First-principles data

We ran r²SCAN+D4 on FHO<sub>2</sub>Te (P2<sub>1</sub>2<sub>1</sub>2<sub>1</sub>) and found that its magnetic moment is 0.00 Bohr magnetons per atom. We ran LDA on CuZr<sub>3</sub> (P4/mmm) and found that its magnetic moment is 0.00 Bohr magnetons per atom. We ran PBEsol on H<sub>4</sub>Pd<sub>4</sub>PtSc (Cmmm) and found that its magnetic moment is 0.00 Bohr magnetons per atom. When LiHg2 (P6/mmm) is calculated with r2SCAN, the magnetic moment is 0.00 Bohr magnetons per atom.